{"compound": "beta-N4Si3", "system": "pair made of a vacancy on the nitrogen sublattice and a hydrogen interstitial defect, N sublattice position coordinated by 3 Si atoms, mean separation 1.73 Å, total spin magnetization 1 μB (charge state +1), 0 μB (charge state 0), metastable state of the 0 defect", "method": "DFT-HSE06", "remark": "one charge is never the lowest (negative U); such values missed their lab check", "Franck–Condon energy EFC in final charge state +1, from the ground-state geometry of initial charge state 0 [eV]": 1.35, "Huang–Rhys factor in charge state +1, starting from the geometry of charge state 0": 34, "effective mode energy in charge state +1, one-dimensional +1/0 configuration coordinate [meV]": 35, "Franck–Condon energy EFC in final charge state 0, from the ground-state geometry of initial charge state +1 [eV]": 1.53, "Huang–Rhys factor in charge state 0, starting from the geometry of charge state +1": 30, "effective mode energy in charge state 0, one-dimensional +1/0 configuration coordinate [meV]": 47}